Relaxed structures from a DFT study of the aqueous cleavage of the Ge-Ge bond of Ge(OH)3-GeH3 (a cluster model of germanium) by HF2⁻; 3 further explicit waters

They can include metastable forms and fragments. Learned potentials proposed many of the starting structures.

An intermediate (2 F, 2 Ge, 13 H and 6 O atoms, charge -1, singlet), relaxed in B3LYP-D4 in a continuum of water:
23
pbc="F F F"
O 1.696 -1.142 2.12
Ge 0.108 -1.627 1.543
O 0.012 -2.426 -0.018
O -1.058 -0.31 1.744
Ge 2.851 0.932 -0.189
F -0.343 -2.902 2.676
F -1.718 1.337 -1.474
O -3.141 -0.478 0.072
O -0.549 2.026 0.465
O 0.082 -0.702 -2.068
H 2.138 -0.515 1.463
H 0.028 -1.776 -0.781
H -1.875 -0.448 1.18
H 1.992 2.293 -0.276
H 4.227 1.656 -0.545
H 2.53 0.521 -1.709
H -1.176 1.69 -0.606
H -2.764 0.116 -0.61
H -3.198 -1.346 -0.356
H 0.407 2.117 0.25
H -0.622 1.224 1.047
H 0.948 -0.254 -1.998
H -0.575 0.012 -1.932
